Task: estimate the HSE result for the (110) surface of Al4MgPd5 (P4/mmm) (film thickness 8.6 Å).
Answer: work function 4.6 eV

Q: What does SevenNet-l3i5 (machine-learned potential) give for the (100) surface of AsFSrZn (P4/nmm) (film thickness 8.1 Å)?
A: The γ_surf is 0.6 J/m2.

Q: What does SevenNet-l3i5 (machine-learned potential) give for LuPd2Si (Pnma)?
A: The enthalpy of formation is -1.0 eV atom⁻¹.

Q: What does HSE give for the (10-10) surface of Y6GaAs2 (P-62m) (6.8 Å film)?
A: The density of states within about 0.2 eV of the Fermi energy is 0.718 states/eV per atom.

Task: estimate the HSE result for the (110) surface of Al2GeTe (I-42d) (film thickness 19.0 Å).
Answer: ionization potential (IP) 5.2 eV

Q: What does PBEsol+D3 give for a neutral selenium-on-copper antisite defect (Se_Cu) in a sheet of BiCuSeTe (32-site supercell) (remark: doubtful)?
A: The work function is 4.8 eV.

Task: estimate the GGA-PBEsol result for HgMgS2 (Pmc21) (remark: without LO-TO splitting).
Answer: highest Γ-point phonon frequency 348 cm^-1

Task: estimate the optB88-vdW result for antimony on the tin site (Sb_Sn) (site 3 of 3) in PdSn4 (C2/m) (1/24 substitution) (remark: doubtful: it includes the strain energy of another functional's geometry).
Answer: substitution energy E_sub 0.2 eV

Task: estimate the HSE result for the (001) surface of potassium hexabromoosmate (K2OsBr6) (C2/m) (film thickness 11.9 Å).
Answer: ionization potential (IP) 6.0 eV

Q: What does r²SCAN give for a neutral magnesium vacancy (V_Mg) in Hf3MgN4 (Pm-3m) (vs. pure elements, 32 atoms/cell) (remark: doubtful)?
A: The formation enthalpy is 1.5 eV.

Task: estimate the GGA-PBEsol result for the (11-20) surface of K2Na2HgAs2 (R-3m) (10.6 Å film).
Answer: calculated band gap E_g 0.6 eV

Task: estimate the r²SCAN result for zinc on the aluminum site (Zn_Al) in purple plague (AuAl2) (1/16 substitution).
Answer: substitution energy E_sub 0.6 eV

Q: What does DD-r²SCANH give for barium on the cesium site (Ba_Cs) in CsP2RbZn2 (P-3m1) (1/4 substitution)?
A: The calculated largest spacing between adjacent energy levels near the Fermi level is 1.016 eV and the calculated energy gap between occupied and unoccupied states is 0.000 eV.

Task: estimate the HSE06+D3(BJ) result for a 2D sheet of Bi2F12Zn (P-1) (1L nanosheet).
Answer: calculated band gap E_g 4.6 eV

Task: estimate the PBEsol+SOC result for the (110) surface of MnNi2Zn (Fm-3m) (4.0 Å film).
Answer: net spin moment 1.2 μ_B/atom

Task: estimate the r²SCAN+SOC result for NbTa2W5 (I4/mmm).
Answer: density of states within about 0.2 eV of the Fermi energy 0.429 states/eV per atom